We ran ωB97M-V/SMD//B3LYP-D4 with no outer waters on aqueous [SiO2(C2H5O2)(OH)]²⁻ (tetrahedral, singlet, ligand bound by 1 alcohol O, protonated at alcohol O; ligand, in any protonation state: ethylene glycol) and found that its Wiberg bond order from Si to the ligand's alcohol O is 0.59, its lowest Wiberg bond index (WBI) among the silicon–oxo bonds is 0.91, its greatest Wiberg BO of any Si–oxo bond is 1.03 and its Si-OH bond order (Wiberg) is 0.62.
When aqueous [Si(C4H3O5)(OH)3]²⁻ (tetrahedral, singlet, ligand bound by 1 alcohol O; ligand, in any protonation state: L-malate) is calculated with ωB97M-V/SMD//B3LYP-D4 with no outer waters, the Wiberg bond order from Si to the ligand's alcohol O is 0.72, the min. Si–O(hydroxo) Wiberg bond order (WBO) is 0.72 and the largest Si–hydroxide Wiberg bond order is 0.76.